- c-BN, carbon atom occupying a nitrogen lattice site, lowest-energy structure taken separately for each charge: DFT (r2SCAN) (remark: not checked against measurements) lowest principal value of the elastic dipole (positive if it expands the crystal) (charge 0) 2.6 eV, middle principal value of the elastic dipole (positive if it expands the crystal) (charge 0) 6.5 eV, highest principal value of the elastic dipole (positive if it expands the crystal) (charge 0) 6.5 eV
- reaction HBr + Hf(OH)3(OHf(OH)3) → HfBr(OH)3 + Hf(OH)4 in aqueous solution, 1 M in pure H2O, no dissociation, no explicit solvent waters: ωB97M-V/SMD//B3LYP-D4 (remark: checked against only a few measurements) Gibbs energy of reaction at 25 °C -34.9 kJ/mol, electronic energy of reaction -25.0 kJ/mol
- monoclinic Ga2O3, vacancy–nitrogen complex (V(Ga)–N(O)), +4 charge state, on 4-fold gallium and 4-fold oxygen sites, symmetry slightly lowered from Cs to C1: DFT (r2SCAN) mean distance from N to 3 O neighbours (for the defect's N) 1.255 Å, net spin moment 0 μB
- solid Zn2(C5H11N2)4 (C5H11N2 has SMILES C=C(C)[N-]N(C)C), molecular crystal, space group P21, 2 formula units per primitive cell: rev-vdW-DF2 mean Zn-N bond length 2.175 Å, mean Zn-C bond length 2.063 Å, shortest intermolecular N-H contact 2.49 Å, shortest intermolecular H-H contact 2.16 Å, shortest intermolecular C-H contact 2.85 Å
- tetragonal Os2Al3 [No. 139], Os–Al vacancy pair: PBEsol + transition-state theory with r2SCAN vibrations (remark: the same calculation in r2SCAN missed its lab check on diffusion in compounds; a lower path may exist; uses lower magnetic states in which it wasn't relaxed; an unusually small prefactor, for which the harmonic approximation is untested) log10 of the defect's own diffusion coefficient in cm²/s at 300 °C (along c) -35.8
- dissociative attachment process e + GeCl2 → Cl⁻ + GeCl in the gas phase: B2GP-PLYP-D3(BJ)//ωB97X-D3(BJ) (remark: not checked against measurements) thermochemical threshold energy at 0 K 0.53 eV
- solid Fe2(C4H14NSi2)4 (C4H14NSi2 has SMILES C[SiH](C)[N-][SiH](C)C), molecular crystal, space group P-1, 1 formula unit per primitive cell: rev-vdW-DF2 (remark: the crystal's bond lengths may be wrong, to judge by measurements) density 1.247 g/cm³
- the reaction Ti(CH3CH(CH3)O)4* → Ti(CH3CH(CH3)O)3* + CH3CH(CH3)O* on Si-terminated C49-TiSi2(021) (axes a < c < b): harmonic transition-state theory on RPBE//rev-vdW-DF2 (remark: the reactant is unbound in this method, so this means little) log10 of the forward rate constant in s⁻¹ (200 °C) 10.7, log10 of the forward rate constant in s⁻¹ (300 °C) 11.1, log10 of the forward rate constant in s⁻¹ (400 °C) 11.4
- HCN surface species on an WSi2(112) slab (tetragonal, Si-terminated): detailed balance with unit sticking on rev-vdW-DF2 (remark: this method missed its lab check on binding energies; the surface itself rearranges) log10 of the desorption rate constant in s⁻¹ (200 °C) 1.1, log10 of the desorption rate constant in s⁻¹ (300 °C) 3.9, log10 of the desorption rate constant in s⁻¹ (400 °C) 5.9
- clean (110) surface of GaAs following HF adsorption to a coverage of 0.7 molecules/nm², reaction HF(g) → HF(surface, split or whole), 1.35 nm² surface cell: r2SCAN+rVV10 (remark: this method missed its lab check on metals) mean reaction energy (from zero up to this coverage) -0.96 eV
- an isolated pair of neutral Se and Y atoms, lowest electronic state found, relative to the separate atoms: scalar-relativistic ωB97M-V (remark: not checked against measurements) interaction energy (0.3 Å apart) 8441.1 eV, interaction energy (0.35 Å apart) 5704.9 eV, interaction energy (0.4 Å apart) 3945.9 eV, interaction energy (0.45 Å apart) 2835.0 eV, interaction energy (0.5 Å apart) 2110.1 eV, interaction energy (0.6 Å apart) 1134.9 eV
- gas-phase reaction SiH3(OH) → SiH2 + H2O: transition-state theory on r2SCAN-D4//PBE0-D3(BJ) (remark: not checked against measurements; the saddle lies below the separated products) log10 of the high-pressure rate constant in s⁻¹ (200 °C) -21.4, log10 of the high-pressure rate constant in s⁻¹ (300 °C) -15.3, log10 of the high-pressure rate constant in s⁻¹ (400 °C) -11.0
- gaseous CH3C(O)CHC(CH3)NH: ωB97M-V//ωB97X-D3(BJ) (remark: not checked against measurements) adiabatic ionization energy (the cation is rearranged) 7.53 eV
- gaseous GeH2F2⁺, doublet, cation of: difluorogermane: ωB97X-D3(BJ) H-Ge-H angle 100 degrees
- amorphous indium-zinc oxide (1:2 In:Zn), O atom (bonded to 2 In and 2 Zn; 3.67 Å from the defect) at interstitial H (charge +1; as a hydroxyl; nearest metals Zn at 2.3 Å, In at 2.6 Å, In at 2.8 Å, In at 2.9 Å and Zn at 3.2 Å): DFT (r2SCAN) (remark: such values missed their lab check; a learned potential made the glass) quadrupole coupling C_Q of ¹⁷O -1.41 MHz, field-gradient asymmetry η 0.88
- Y3Al5O12 garnet, sulfur atom occupying an oxygen lattice site, Δμi = 0 for all elements, relative to the elemental phases: hybrid DFT (HSE06) (remark: an unsure finite-size correction; not checked against measurements) formation energy with Fermi level at valence band top (charge +6) -4.72 eV
- an O vacancy in a stack of monoclinic ZrO2(010) between TiN(001) electrodes, 9.9 Å from the electrode's outer plane at interface 2, in the monoclinic ZrO2, at a site bonded to 3 Zr, 9.2×10¹³ per cm²: hybrid DFT (HSE06) (remark: one site in one model) charge state at the electrode's Fermi level 0.00 e, number of Bader electrons that the electrode gains from the defect 0.00, shortest distance across the vacancy, Zr-Zr 3.38 Å
- gas-phase reaction CHF3 → CHF2 + F: a collision-limit estimate on r2SCAN-D4//PBE0-D3(BJ) with Lindemann falloff (remark: not checked against measurements) log10 of an upper bound on the rate constant in s⁻¹ (300 °C, in 100 Pa of N2) -31.7
- ferroelectric o-phase (Pca21) Hf0.5Zr0.5O2 (001) layer between two grounded Mo (110) contacts, 8 cation planes thick, ordered alloy, bcc Mo strained to fit the film, abrupt single-domain model, polarization counted from cubic fluorite, with W in place of all the outermost cations and 1 O added for each outermost cation at its top interface, polarized away from the top interface: TASK on r2SCAN+rVV10 geometries (remark: not checked against measurements; the film became distorted at an interface) out-of-plane electric field in the film (negative if it opposes the polarization) -5.0 MV/cm
- interstitial O in amorphous In-Ga-Zn oxide (In:Ga:Zn = 1:4:1), at a site where it rests at charge 0 as a peroxide ion, with O bonded to In at 2.17 Å, In at 2.23 Å, and O bonded to Ga at 1.93 Å, Ga at 2.02 Å: DD-PBE0 (remark: a learned potential made the glass; not checked against measurements, and a related check on crystals missed; one site in one model) transition level below conduction band (0/-2) 1.60 eV, transition level above valence band (0/-2) 2.41 eV
- interstitial molecular N2 in amorphous indium zinc oxide (In:Zn = 1:1), site adjoining a void, optimized at q = 0 to molecular N2, one N with no M–N bond, the other with a 2.49 Å bond to Zn, εF at the CBM, chemical potential from N2 gas: HSE06 (relaxed in HSE06) (remark: a learned potential made the glass; not checked against measurements; without dispersion; one site in one model) formation energy (charge 0) 1.12 eV
- a-Al2O3 (7.2 OH/nm²), reaction O-[C6H15Si]* + MoO2Cl2 → O-MoOCl2(O[C6H15Si])* at a full inhibitor layer of butyl(dimethylamino)dimethylsilane (bound by SiMe2(nBu)(NMe2) + H* → SiC6H15* + C2H7N; 2.7 per nm²), 1.11 nm² supercell: rev-vdW-DF2//r2SCAN+rVV10 (remark: not checked against measurements; one patch of a glass that a learned potential made; the slab has a lower form) reaction energy (from the separated reactants to the adsorbed products) -0.55 eV
- diffusion of the Al interstitial or interstitialcy along the Σ19 (331)[1-10] symmetric tilt grain boundary in diamond-cubic Si, defect charge state +1: DD-PBE0 (remark: not checked against measurements; no finite-size charge correction; not relaxed in its magnetic state) migration barrier in the easiest direction minus the bulk's -0.52 eV
- Li/Nb co-substituted wurtzite GaN with cation-site fractions of 8.33% Li and 8.33% Nb, no applied stress, one quasirandom Ga40Li4Nb4N48 supercell, single-domain homogeneous reversal by way of the h-BN-type structure: DFT-LDA (remark: the same calculation in r2SCAN+rVV10 missed its lab check; real films switch at far lower fields) intrinsic coercive field from the path's steepest slope (forward) 25.3 MV/cm, intrinsic coercive field from the path's steepest slope (backward) 25.0 MV/cm